DFT results

Formula & Symmetry & Case & Method & Remark & Result \\
\hline
PdAs2O6 & #162 & - & r2SCAN & - & average volume per atom 10.5 Å^3/atom \\
Sc5As4Se & #71 & neutral O interstitial defect (O(i)), 30-atom simulation cell, with respect to the elemental phases & LDA & doubtful: it includes the strain energy of another functional's geometry & formation energy -2.64 eV \\
SrZn2Sn2 & P21/m & (010) surface, 6.8 Å film & r2SCAN+SOC & - & surface formation energy 0.67 J/m2 \\
Rb3Bi & - & (110) film, about 10 Å thick, with Na for the outermost Rb & vdW-DF3-opt1 & doubtful & vacuum work function 3.19 eV \\
Mn-Au-Ag compound MnAu6Ag2 & #12 & - & LDA & - & magnetic moment 0.47 Bohr magnetons per atom \\
Hf-Zr-Sn compound HfZrSn & #189 & (10-10) surface, 20.0 Å thin film & HISS & - & DOS near EF (about ±0.2 eV) 0.444 states/eV per atom \\
ordered Mg0.8Zn0.2Ag & #123 & - & PBEsol & - & wavenumber of the lowest-lying optical phonon at the Brillouin zone centre (negative if imaginary) 55.15 1/cm \\
Pt-Cu-Al compound Pt3CuAl2 & #123 & Ag dopant on a Cu site (Ag(Cu)), substituted fraction x = 1/4 & r2SCAN & - & substitutional energy 0.40 eV \\
PdRb2Br4Cl2 & #139 & (101) surface, 5.9 Å thin film & rev-vdW-DF2 & - & theoretical electronic band gap 1.05 eV \\
NbRuCo4 & F-43m & Ta substituting for Nb, 1 in 4 & MGGAC & - & DOS near EF (about ±0.4 eV) 0.935 states/eV per atom; degree of spin polarisation around EF -48.37 %; M_tot per cell 29.94 μB; max. atomic spin moment ms 1.852 μB \\
barium scandium copper telluride (BaScCuTe3) & #63 & Pb dopant on a Ba site (Pb(Ba)), substituted fraction x = 1/6 & HSE06 & doubtful: it includes the strain energy of another functional's geometry & substitutional energy 3.63 eV \\
tantalum molybdenum nitride (TaMo4N5) & #38 & neutral N self-interstitial (N(i)), calculated in a cell of 50 atoms & r2SCAN & - & displacement d_max of the most displaced host atom 0.756 Å \\
BaAuSbSe3 & P21/m & (010) surface, 8.1 Å film & HISS+SOC & - & theoretical electronic band gap 1.88 eV \\
HfV2Ga4 & I4/mmm & (101) surface, 4.0 Å film & PBEsol & - & DOS near EF (about ±0.2 eV) 0.905 states/eV per atom \\
Ti-Mo-Sn compound TiMoSn & #139 & (110) surface, 4.4 Å thin film & PBEsol & - & DOS near EF (about ±0.2 eV) 1.210 states/eV per atom \\
ordered Sn0.2Ge0.6Si0.2 & #1 & - & r2SCAN & - & DOS near EF (about ±0.4 eV) 0.042 states/eV per atom \\